The initial uptake of SnCl4 with no inhibitor on clean Ge(100)-p(2×2) with buckled dimers vs. amorphous SiO2 with 4.1 OH/nm² (precursor at 10 Pa) was studied in transition-state theory on rev-vdW-DF2//r2SCAN+rVV10 (no better than guessing on published processes) (remark: this method missed its lab check on sticking probabilities; first steps on ideal surfaces, not a film's selectivity; one patch of a glass that a learned potential made; the slab has a lower form; this approach missed its lab check on selectivity; uptake on SiO2 may be too low; uptake on bare Ge may be too high), where its log10 of the ratio of the uptake rate on bare Ge to that on SiO2 at 250 °C equals 5.5, its log10 of the ratio of the uptake rate on bare Ge to that on SiO2 at 400 °C equals 5.2 and its log10 of the ratio of the uptake rate on bare Ge to that on SiO2 at 550 °C equals 5.0.